Computed values

At the r2SCAN level, a Cl interstitial adjacent to a substitutional Bi atom in diamond cubic Si [Fd-3m] (charge 0, C1 but nearly Cs symmetry, atom: the defect's Cl, with 1 Si and 1 Bi as neighbours) (remark: may depend on the cell's size and k-points) shows a Si–Cl–Bi bond angle of 142 deg.